{"formula": "melt-quenched amorphous InGaZnO4 (quench rate 270 K/ps)", "case": "O atom (bonded to 3 In; 3.34 Å from the defect) at an O vacancy (charge 0; the missing O was bonded to 3 In and 1 Ga; nearest metals In at 1.5 Å, In at 2.1 Å, In at 2.4 Å, Ga at 2.8 Å and In at 3.7 Å)", "xc": "r²SCAN", "remark": "such values missed their lab check; a learned potential made the glass", "¹⁷O quadrupolar coupling constant C_Q [MHz]": 4.40, "asymmetry parameter of the nuclear quadrupole interaction": 0.36}
{"formula": "low quartz (SiO2)", "case": "complex formed by substitutional P on the Si site and substitutional Sn on the Si site, charge state +1", "xc": "r²SCAN", "remark": "such values missed their lab check", "O 1s initial-state CLS (binding-energy scale, perfect-crystal reference) of one atom at a distance of 0.7 Å from the defect centre [eV]": 2.21, "O 1s initial-state CLS (binding-energy scale, perfect-crystal reference) of one atom at a distance of 2.2 Å from the defect centre [eV]": 2.36, "O 1s initial-state CLS (binding-energy scale, perfect-crystal reference) of one atom at a distance of 2.4 Å from the defect centre [eV]": 1.01, "O 1s initial-state CLS (binding-energy scale, perfect-crystal reference) of one atom at a distance of 2.7 Å from the defect centre [eV]": 2.30, "O 1s initial-state CLS (binding-energy scale, perfect-crystal reference) of one atom at a distance of 2.8 Å from the defect centre [eV]": 2.31, "O 1s initial-state CLS (binding-energy scale, perfect-crystal reference) of one atom at a distance of 2.9 Å from the defect centre [eV]": 0.93}
{"formula": "Cu substituting for Al at the asymmetric 31° grain boundary (-5 -3 4)/(-3 2 1) in θ-CuAl2", "case": "lowest arrangement found, 1.81 antisite atoms per nm²", "xc": "LAK + Landauer transport", "remark": "the same calculation in r2SCAN missed its lab check on pure metals' clean boundaries; includes any change in the boundary's own structure", "solute-induced increase in specific grain boundary resistance [fΩ m²]": 0.046}
{"formula": "an adlayer of NO on Sc/Si-terminated ScSi(010) (axes c < a < b)", "case": "1.16 nm² cell", "xc": "rev-vdW-DF2", "remark": "not checked against measurements; the surface itself rearranges; at best metastable in rev-vdW-DF2; the program warned about an electronic state", "average binding energy per adsorbate at 6.9 per nm², with negative meaning bound [eV]": -3.42}
{"formula": "IrSi", "sg": "#62", "case": "isolated [010] nanowire with a diameter of 0.74 nm, made, longitudinal transport at 300 K, one 10-atom Ir5Si5 unit per period", "xc": "RPBE on rescaled r²SCAN geometries", "remark": "not checked against measurements; functionals differ widely on its moments; its moments gain little, and may vanish with more k-points", "ballistic conductance at E − E_F = -0.2 eV [G₀]": 2.15, "ballistic conductance at E − E_F = -0.1 eV [G₀]": 3.01, "ballistic conductance at E − E_F = +0.1 eV [G₀]": 4.51, "ballistic conductance at E − E_F = +0.2 eV [G₀]": 4.15}
{"formula": "gas-phase fragmentation [TiHCl3]⁺ (rearranged structure) → [TiHCl2]⁺ + Cl", "xc": "ωB97M-V//ωB97X-D3(BJ)", "remark": "not checked against measurements; a ground state's spin is unsure", "E_diss at 0 K [eV]": 3.88}
{"formula": "CH2CHCH2* → CH2CHCH* + H* on Co/Si-terminated CoSi(100)", "xc": "harmonic transition-state theory on r²SCAN+rVV10//rev-vdW-DF2", "remark": "the same calculation in rev-vdW-DF2 missed its lab check on barriers; the barrier may be too low, as DFT didn't follow the whole path; the slab's lower magnetic state isn't used", "200 °C forward rate constant, log10(k/s⁻¹)": 0.8, "300 °C forward rate constant, log10(k/s⁻¹)": 3.2, "400 °C forward rate constant, log10(k/s⁻¹)": 4.8, "log10 of the reverse rate coefficient in s⁻¹ per surface site at 300 °C, for unit coverages of the reacting species": 6.5}
{"formula": "alpha-Al2O3", "case": "substitutional Rh on the Al site, net magnetization 2 μB (q = -2), 1 μB (q = -3)", "xc": "r²SCAN", "remark": "one charge is never the lowest (negative U); such values missed their lab check", "reorganization energy in charge state -2, from the optimized geometry of charge state -3 [eV]": 2.84}
{"formula": "acetic acid adsorbed on a free monolayer of WSe2", "case": "molecular adsorption, coverage 0.66 nm⁻²", "xc": "HSE06-D3//r²SCAN+rVV10", "remark": "not checked against measurements", "adsorbate binding energy E_b (more negative = stronger binding) [eV]": -0.40}
{"formula": "tetragonal (P42/nmc) ZrO2 with Ag on 6.25% of the cation sites and compensating vacancies on 4.69% of the O sites", "case": "stress-free, one quasi-random Zr30Ag2O61 cell", "xc": "LDA", "remark": "not checked against measurements", "calculated band-gap energy (counting any defect levels) [eV]": 2.56}
{"formula": "Si", "case": "Te substitutional, +1 charge state with 1 unpaired e⁻", "xc": "r²SCAN + T-matrix", "remark": "not checked against measurements; leaves out scattering by the defect's spin or reorientation; sensitive to a small gap between the defect's levels", "phonon-scattering resonance frequency f_res [THz]": 2.4}
{"formula": "the gas-phase ion-pair formation e⁻ + MeOH → CH3⁺ + OH⁻ + e⁻", "case": "parent molecule: methanol", "xc": "CCSD(T)//ωB97X-D3(BJ)", "remark": "not checked against measurements", "thermochemical onset at 0 K [eV]": 11.89}
{"formula": "rutile SnO2", "sg": "P42/mnm", "case": "interstitial F", "xc": "DD-RSH-CAM", "remark": "a lower state may be missing; the guest may have taken a host atom's site; a further charge may be stable; this method missed its lab check", "upper limit of the stable charge-state range [e]": 1}
{"formula": "substrate-free Hf0.5Zr0.5O2 film with a thickness of 5 cation layers, cut parallel to the (111) plane of the polar Pca21 crystal", "case": "polar axis along c, alternating Hf and Zr planes, 3 NH3 adsorbed per 45 Å² surface cell on each side", "xc": "one-shot HSE06 on r²SCAN+rVV10 orbitals and geometries", "remark": "not checked against measurements; sensitive to the arrangement of H; the k-mesh can miss a band edge", "ionisation energy of the positively polarised face [eV]": 3.81, "ionization potential of the negatively polarized surface [eV]": 5.15}
{"formula": "RhSi", "sg": "Pnma", "case": "randomly placed Si vacancies, 3.0 per 100 lattice sites, or 6% of the Si sites, atoms at rest, averaged over directions", "xc": "LDA + Kubo-Greenwood on PBEsol geometries", "remark": "not checked against measurements; may be somewhat high, as the method gives the perfect crystal a resistivity too; the host has few or slow carriers, so it may be off severalfold", "residual electrical resistivity [μΩ·cm]": 152, "residual resistivity per unit defect concentration [μΩ cm per % of sites]": 51}
{"formula": "I-loss channel forming TaO2⁻ in DEA to gaseous TaO2I", "xc": "CCSD(T)//ωB97X-D3(BJ)", "remark": "not checked against measurements", "thermochemical onset at 0 K [eV]": 0.74}
{"formula": "amorphous indium gallium oxide with an atomic In:Ga ratio of 1:1", "case": "nearest metal to an H on metal at interstitial H (charge -1)", "xc": "HSE06 ΔSCF on r²SCAN geometries", "remark": "not checked against measurements; a learned potential made the glass; without the cell's charged background, about 0.2 eV higher per unit of positive charge; some sites include a lasting rearrangement of the glass; most sites probably have a lower form", "Ga 2p BE shift vs. the defect-free film's Ga mean (average of 10 Ga sites) [eV]": -0.32, "Ga 2p binding energy minus its mean value in the defect-free film (minimum over 10 Ga sites) [eV]": -0.66, "maximum ΔE_B(Ga 2p) over 10 Ga-occupied sites, referenced to the mean for Ga in the defect-free film [eV]": -0.07, "ΔBE(Ga 2p) vs. the defect-free film's Ga mean, avg. of the 4 sites bonded to 3 O + 1 H [eV]": -0.23, "ΔBE(Ga 2p) vs. the defect-free film's Ga mean, avg. of the 5 sites bonded to 4 O + 1 H [eV]": -0.38, "In 3d BE shift vs. the defect-free film's In mean (average of 6 In sites) [eV]": -0.26}
{"formula": "reaction star-C4* → CCC* + C* on Si-terminated PtSi(011) (axes b < a < c)", "case": "star-C4: three bare carbon atoms around a fourth", "xc": "r²SCAN+rVV10//rev-vdW-DF2", "remark": "not checked against measurements; the surface itself rearranges", "reaction energy for separately adsorbed reactants and products [eV]": -0.86}
{"formula": "layered hexagonal (held flat) Al0.83Sc0.17N with La on 4.17% of the cation sites", "case": "stress-free, one quasi-random Al38Sc8La2N48 cell", "xc": "HSE06 on r²SCAN+rVV10 geometries", "remark": "this method missed its lab check", "calculated band-gap energy (counting any defect levels) [eV]": 3.47}
{"formula": "clean AlN(10-10)", "case": "Cl atom (bonded to Mo) of intact adsorbed MoO2Cl2, adsorbed at a surface density of 1.08 × 10¹⁴ per cm²", "xc": "r²SCAN ΔSCF on r²SCAN+rVV10 geometries", "remark": "not checked against measurements; partly dissociated, with a bond stretched by over 18%; at best metastable, as a reacted form is lower; less sure, as electrons probably drifted into a level that the hole pulls down", "ΔBE(Cl 2p3/2) vs. Cl bonded to Mo in MoO2Cl2(g) [eV]": -2.44, "screening term in ΔE_B(Cl 2p3/2) relative to Mo-bound Cl in MoO2Cl2(g) [eV]": -1.54}
{"formula": "hydroxylated monoclinic ZrO2(-111), with 4.5 bridging OH per nm²", "case": "reaction HfCl4 → HfCl3* + Cl*, 1.33 nm² cell", "xc": "r²SCAN+rVV10", "remark": "the product is barely a minimum", "interatomic distance across the newly formed Hf–O bond in the relaxed product [Å]": 2.12, "interatomic distance across the newly formed Cl–Zr bond in the relaxed product [Å]": 2.51}
{"formula": "elementary step CHCHO* + * → HCO* + CH* on Ir(111)", "xc": "harmonic transition-state theory on optB88-vdW//rev-vdW-DF2", "remark": "the same calculation in rev-vdW-DF2 missed its lab check on barriers", "200 °C forward rate constant, log10(k/s⁻¹)": 6.1, "300 °C forward rate constant, log10(k/s⁻¹)": 7.3, "400 °C forward rate constant, log10(k/s⁻¹)": 8.1, "log10 of the reverse rate coefficient in s⁻¹ per surface site at 300 °C, for unit coverages of the reacting species": 3.4}
{"formula": "BOC(CH3)(CHC(CH3)(O))* on Rh(211)", "xc": "rev-vdW-DF2", "remark": "this method missed its lab check", "ΔE_form (ref. BH3(g), H2O(g), CH4(g), H2(g)) [eV]": 1.00}
{"formula": "NiSi", "sg": "#62", "case": "interstitial S diffusion, in its equilibrium configuration S kicks out a host Ni and occupies its site, at the rate-limiting transition state for 3D diffusion, S coordinated by 3 Ni and 3 Si, host Ni displaced off-lattice", "xc": "r²SCAN", "shortest S-Ni interatomic distance [Å]": 2.08, "shortest S-Si interatomic distance [Å]": 2.13, "S offset from the closest perfect-lattice Ni position (a vacancy) [Å]": 1.06, "jump length of S [Å]": 2.09}
{"formula": "a-InGaZnO (In:Ga:Zn = 2:3:1)", "case": "O atom (bonded to 1 In and 2 Ga at 1.85 to 2.12 Å), melt-quench model no. 1, without defects", "xc": "HSE06 on r²SCAN geometries", "remark": "such values missed their lab check; a learned potential made the glass", "¹⁷O quadrupolar coupling constant C_Q [MHz]": 4.84}
{"formula": "the gas-phase dissociation CF3COMe → CH3C(O)CF2 + F", "case": "parent molecule: 1,1,1-trifluoroacetone", "xc": "PBE0-D3(BJ)//ωB97X-D3(BJ)", "remark": "not checked against measurements", "bond dissociation energy D_0 [eV]": 4.72}
{"formula": "Mg solute at the Σ13 (510)/[001] symmetrical tilt grain boundary of fcc Cu", "case": "one solute per 0.98 nm² of boundary area", "xc": "r²SCAN", "remark": "only its sign was checked against measurements", "ΔW_sep per solute atom (Rice-Wang), solute at the most stable site of either fracture surface, negative for embrittlement [eV]": 0.11, "segregation-induced change in ideal work of fracture per unit area, solute at its most stable site on either fracture surface [J/m2]": 0.02}
{"formula": "second intermediate for Si-N bond breaking in wet etching of silicon nitride by aqueous HF2⁻ (cluster model Si(OH)2F-NHSiH3)", "case": "3 further explicit waters, etchant at 1 mol/L, associative path; at this point: adduct", "xc": "B3LYP-D4/C-PCM", "Si–N distance to the leaving group [Å]": 2.060}
{"formula": "CHF3 adsorbed on Si0.5Ge0.5(100)-(2×1), with one H on each dimer atom", "case": "coverage 0.82 per nm², intact", "xc": "ωB97M-V//r²SCAN+rVV10", "remark": "not checked against measurements; one random arrangement of the alloy", "adsorbate binding energy E_b (more negative = stronger binding) [eV]": -0.23}
{"formula": "Cu atom dissolved interstitially in amorphous HfO2", "case": "q = +1 e, averaged over the simulation cells", "xc": "r²SCAN", "remark": "a learned potential made the glass", "Bader charge on the copper (Cu) atom at the migration transition state [e]": 0.63, "total magnetic moment at the transition state of migration [Bohr magnetons]": 0, "distance from Cu to its nearest atom at the transition state of migration [Å]": 1.87, "glass strain energy at the top of the migration barrier [eV]": 1.06}
{"formula": "isolated Zr⁰–Sb⁰ atom pair", "case": "lowest state found, head-on (180° c.m. scattering), c.m. energies", "xc": "scalar-relativistic CCSD(T)", "remark": "not checked against measurements; less sure, as one determinant describes the pair poorly", "distance of closest approach at 3 eV [Å]": 1.968, "distance of closest approach at 10 eV [Å]": 1.788}
{"formula": "a-InGaZnO (In:Ga:Zn = 1:2:1)", "case": "O atom (bonded to 2 Ga and 1 Zn; 3.02 Å from the defect) at an O vacancy (charge +2; the missing O was bonded to 3 Ga; nearest metals Ga at 2.5 Å, Ga at 2.7 Å, Ga at 3.3 Å, Zn at 3.3 Å and Zn at 3.4 Å)", "xc": "r²SCAN", "remark": "not checked against measurements; a learned potential made the glass; includes a lasting rearrangement of the glass; without the cell's charged background, about 0.2 eV higher per unit of positive charge; with the core hole its sign may differ", "initial-state ΔBE(O 1s) vs. the O mean in the defect-free film [eV]": 0.41, "ΔE_B(O 1s, initial state) with respect to the same site in the defect-free cell [eV]": 0.32}